Simulation summary

According to rev-vdW-DF2, beta-tellurium(I) iodide has a theoretical energy band gap of 0.66 eV. Measurements on TeI (C2/m) find a band gap of 0.78 eV (β, single crystal, thermal gap from conductivity, electrical conductivity vs temperature).
At the AM05 level, a (001)-oriented surface of intermetallic Ta₂Nb₂Ru in #139 (16.3 Å film) shows a theoretical energy band gap of 0.00 eV.
At the DFT (PBEsol) level, the platinum telluride Pt₈Te in #139 shows a theoretical energy band gap of 0.00 eV.
According to hybrid DFT (HSE06), a (010)-oriented surface of intermetallic Mg₂Pt₃Al in #65 (12.3 Å film) has a theoretical energy band gap of 0.00 eV.
According to hybrid DFT (HSE06), a (100)-oriented surface of barite-type barium chromate(VI) (13.5 Å film) has a theoretical energy band gap of 4.11 eV. Experimentally, bulk BaCrO4 (Pnma) has a band gap of 2.63 eV.
At the r2SCAN+D3(BJ) level, a two-dimensional crystal of In₂Ga₄Te₃Se₃ in #8 (1 layer) shows a theoretical energy band gap of 1.76 eV.
At the hybrid DFT (HSE06) level, intermetallic Ba₂Ca₄AlPb in #2 shows a theoretical energy band gap of 0.00 eV.
At the GW (G0W0@r2SCAN) level, Li₂GeF₆ (lithium hexafluorogermanate) in #136 shows a theoretical energy band gap of 11.36 eV.
According to hybrid DFT (HSE06), the (001) surface of Ni3Ge4 in C2/m (4.7 Å film) has a theoretical energy band gap of 0.00 eV.
At the DFT (r2SCAN) level, a (001)-oriented surface of GdS₂ (gadolinium disulfide) in #14 (3.9 Å film) shows a theoretical energy band gap of 2.60 eV.
At the vdW-DF-cx level, a (110)-oriented surface of intermetallic TiNbPdZn in #99 (4.0 Å film) shows a theoretical energy band gap of 0.00 eV.
At the HISS level, a (001)-oriented surface of silver tin selenide Ag₄SnSe₅ in #87 (8.2 Å film) shows a theoretical energy band gap of 0.00 eV.
At the DFT (PBEsol) level, a (110)-oriented surface of rhodium nickel germanide Rh₂NiGe in #225 (4.2 Å film) shows a theoretical energy band gap of 0.00 eV.
At the BEEF-vdW level, Sn₂S₃ (ditin trisulfide) in #11 shows a theoretical energy band gap of 0.60 eV. In experiments on Sn2S3 (Pnma), the band gap is 1.1 eV (single crystal, 300 K, indirect, XPS and IPES).
At the HSE03 level, the yttrium nickel copper silicide YNiCuSi₂ in #119 shows a theoretical energy band gap of 0.00 eV.
According to DFT (PBEsol), Ti4CuPt3Al8 in I4/mmm has a theoretical energy band gap of 0.00 eV.
At the hybrid DFT (HSE06) level, the (100) surface of ScInZnSe3 in P21/m (14.6 Å film) shows a theoretical energy band gap of 1.78 eV.
At the MS0 level, Na₂TlPO₄ in #121 shows a theoretical energy band gap of 3.86 eV.
At the hybrid DFT (HSE06) level, the zirconium palladium telluride Zr₆PdTe₂ in #189 shows a theoretical energy band gap of 0.00 eV.
According to MVS, Sr2LaTe3 in P-3m1 has a theoretical energy band gap of 0.00 eV.
According to DFT (r2SCAN), a (100)-oriented surface of CsSbF₄ (cesium tetrafluoroantimonate) in #5 (3.8 Å film) has a theoretical energy band gap of 4.80 eV.
According to hybrid DFT (HSE06), the (0001) surface of BiF3 in P-3c1 (3.6 Å film) has a theoretical energy band gap of 5.04 eV.
At the r2SCAN-L level, the (11-20) surface of CsBrF6 in R-3m (8.6 Å film) shows a theoretical energy band gap of 3.39 eV.
According to HSE12, a (010)-oriented surface of thallium tantalum selenide TlTaSe₃ in #62 (7.2 Å film) has a theoretical energy band gap of 2.61 eV.
At the DFT (r2SCAN) level, HfTi₃CN₂ in #1 shows a theoretical energy band gap of 0.00 eV.
At the HSE06@PBE level, Sn2PtS6 in C2/m shows a theoretical energy band gap of 1.97 eV.
According to hybrid DFT (HSE06), a two-dimensional crystal of CoTe (cobalt monotelluride) in #129 (3 layers) has a theoretical energy band gap of 0.00 eV.
At the hybrid DFT (HSE06) level, Sr2MgRhO6 in I4/m (remark: not the ground state; doubtful) shows a theoretical energy band gap of 0.65 eV.
According to hybrid DFT (HSE06), a slab model of the (11-20) surface of scandium tin nitride Sc₂SnN (about 10 Å thick (on the ordered crystal's own axes), with Al for the outermost Sc) has a theoretical energy band gap of 0.00 eV.
According to DFT-LDA, the (11-20) surface of YSc2N in R-3m (8.1 Å film) has a theoretical energy band gap of 0.00 eV.
At the hybrid DFT (HSE06) level, intermetallic TaCo₅ in #65 shows a theoretical energy band gap of 0.00 eV.
According to r2SCAN+rVV10, a (001)-oriented surface of zirconium vanadium germanide ZrVGe in #139 (14.4 Å film) has a theoretical energy band gap of 0.00 eV.